Calculated properties

Compound  Space group  Functional  Result  lab value
YbAgF4  I4/mcm, tetragonal  r2SCAN shifted to the HSE06 gap  zero-frequency electronic refractive index 1.66; electronic contribution to the dielectric constant 2.74; refractive index n (λ = 589 nm) 1.70; optical birefringence (λ → ∞) 0.083; 589 nm birefringence 0.115; Abbe number Vd 15  -
K2NiI4  P-1, triclinic  r2SCAN+U+rVV10  avg. Bader vol. (K) 23.0 Å³; avg. Bader vol. (Ni) 15.2 Å³; avg. Bader vol. (I) 53.0 Å³  -
InAlWO6  P-31c, trigonal  r²SCAN  formation energy -2.45 eV per atom  -
mercury telluride (HgTe)  Pnma, orthorhombic  r2SCAN+rVV10  energy above the convex hull 20 meV per atom; cohesive energy Ec 1.76 eV per atom; crystallographic density Dx 8.27 g/cm³; heat of formation with spin-orbit effects included -0.155 eV per atom  HgTe (F-43m): cohesive energy = 1.6 eV per atom (298 K), density = 8.17 g/cm³, formation enthalpy = -7.6 kcal/mol (298 K)
Pr5Tl3  I4/mcm, tetragonal  r²SCAN  total ms (with SOC, excl. 4f) 0.29 μB per formula unit  -
ScTiRuO6  P-31c, trigonal  r2SCAN shifted to the HSE06 gap  n(E ⊥ c) at 589 nm 2.82; refractive index along the c axis at 589 nm 2.57  -
C14H10Br2HgN4S2  C2/c, monoclinic  r2SCAN+rVV10  electron density-of-states effective mass 6.1 mₑ; effective density of states in the conduction band at 300 K 3.8e+20 per cm³; energy separation to the next conduction band 0.00 eV; mh 3.6 mₑ; hole density-of-states effective mass 4.9 mₑ; valence-band effective DOS at 300 K 2.7e+20 per cm³  -
GaTiSe3  Pnma, orthorhombic  r2SCAN+rVV10  band center ε_4p − E_VBM of occupied Se states -3.38 eV  -